Q: What does r2SCAN+U give for double perovskite ReMn2NiO6?
A: The volume is 10.5 Å3/atom.

Q: What does r²SCAN give for orthorhombic OsRe2LuSi2 in Amm2?
A: The volume is 16.2 Å3/atom.

Task: estimate the GGA-PBE result for monoclinic Y4N2S3 in C2/m.
Answer: volume 21.4 Å3/atom

Task: estimate the r²SCAN result for trigonal RbB2O3F in P3.
Answer: volume 12.7 Å3/atom

Q: What does r²SCAN give for Ca2Ir2PdSi in C2/m?
A: The volume is 17.5 Å3/atom.

Task: estimate the GGA-PBE result for orthorhombic Pt3Cs2Se4 in Fmmm.
Answer: volume 31.5 Å3/atom

Task: estimate the GGA-PBE result for tetragonal TaFeO4 in I4_1md.
Answer: volume 11.3 Å3/atom

Q: What does r²SCAN give for tetragonal MnLiN2 in I-42d?
A: The volume is 10.7 Å3/atom.